Simulation summary

bixbyite In2O3 in Ia-3, Mg on In's site next to Mo on In's site, charge +1, spin 1/2, on the In site with 6 O at a mean 2.18 Å and the In site with 6 O at a mean 2.19 Å, about C1 symmetry, nucleus: In with 6 O at 2.12 to 2.29 Å, 3.34 Å from the atom with the most spin by HSE06 (remark: the sign means little, as η is near 1) -> quadrupole coupling eQVzz/h of ¹¹⁵In -115 MHz, field-gradient asymmetry η 0.95
beta-gallium(III) oxide in C2/m, no. 12, substitutional iron impurity at the gallium site complexed with a substitutional indium impurity at the gallium site (Fe_Ga–In_Ga), charge +1, spin 2, on the Ga site with 6 O at a mean 2.00 Å and the Ga site with 6 O at a mean 2.00 Å, about C1 symmetry, nucleus: In with 6 O at 2.06 to 2.21 Å, part of the defect, 3.12 Å from the atom with the most spin by r²SCAN on HSE06 geometries (remark: the ground state is unsure) -> quadrupole coupling eQVzz/h of ¹¹⁵In 158 MHz, net spin on the atom (in its Voronoi cell) 0.005 electrons